Simulation summary

SrCaN12 [F222] by PBEsol → electron effective mass m* 0.79 m0